Simulation summary

| Compound | System | Functional | Remark | Result |
|---|---|---|---|---|
| F-terminated Si0.5Ge0.5(100)-(2×1) with one F per dimer atom | etch step (*Ge)(*Si)(*SiF)GeF + HF(g) → (*Ge)(*Si)GeF2 + *SiHF (HF breaking the Ge-Si dimer bond), at the Ge that starts bonded to F at 1.75, Si at 2.40, Si at 2.47 and Ge at 2.44 Å, whose 2.47 Å bond breaks, 1.22 nm² cell | transition-state theory on HSE06-D3(BJ)//r2SCAN+rVV10 with a ωB97M-V cluster correction | r2SCAN+rVV10 missed its lab check on barriers; one random arrangement of the alloy | log10 of the rate of crossing the barrier in s⁻¹ (from the gas at 1 Torr, per free site, 25 °C) -18.6; log10 of the rate of crossing the barrier in s⁻¹ (from the gas at 1 Torr, per free site, 250 °C) -9.2; log10 of the rate of crossing the barrier in s⁻¹ (from the gas at 1 Torr, per free site, 600 °C) -4.2; log10 of the rate constant of crossing the barrier in s⁻¹ (from the adsorbed state, 25 °C) -16.2; log10 of the rate constant of crossing the barrier in s⁻¹ (from the adsorbed state, 250 °C) -3.7; log10 of the rate constant of crossing the barrier in s⁻¹ (from the adsorbed state, 600 °C) 3.0 |
| clean hexagonal La2O3(0001) slab | ordered monolayer of the carboxylic acid C11H5F17O2 (R-COOH → RCOO* + H*, R = 1H,1H,2H,2H-perfluorodecyl, H* on a surface anion), 3.74 molecules per nm², 2 per cell | optB88-vdW on rev-vdW-DF2 geometries | this kind of calculation missed its lab check; such changes were mostly too negative; includes a rearrangement of the surface | change in work function on coating (the step in the vacuum level, with no band bending) 1.43 eV |